compound, space group, system, method, remark, magnetic moment per atom [μ_B/atom]
monoclinic Hf₂TiCrN₄, #10, -, SCAN, -, 0.01
tetragonal Na₆MnO₅, #107, -, PBE+U, -, 0.25
CoNiSi, Amm2, on the lattice of PtNiSi, r2SCAN, -, 0.36
orthorhombic LaCdCr₃O₇, #35, -, PBE+U, -, 0.75
C14 TiMn₂, -, -, PBE, doubtful, 0.00
tetragonal Mn₃Co₃Pt₂, #99, "+2.4% uniaxial strain along [110], other dimensions held", PBE, not the ground state, 2.10
NiFe2Co, I4/mmm, -, PW91, -, 1.75
cubic MnZn, #221, +2% biaxial strain in the (110) plane, WC, -, 1.44
tetragonal Fe₃Co₂Cu₇, #115, at 4 GPa, RPBE, -, 0.94
hexagonal CoCu, #187, +1% uniaxial strain along [11-20], r2SCAN, -, 0.91
rhombohedral CoAl, #166, on the lattice of AgAl, PBE, -, 0.79
monoclinic BaNiCrF₇, #5, -, PBE+U, -, 0.00
tetragonal Sr₂RuNbO₆, #123, +1% uniaxial strain along [001], PBE, -, 0.06
orthorhombic CoAgCu₂, #25, +0.8% uniaxial strain along [001], LDA, -, 0.36
rhombohedral Li₄Fe₃CoSe₈, #166, -, PBEsol, -, 0.19
YBiCr2O6, R3, +3.6% biaxial strain in the (0001) plane, HSE03, -, 0.60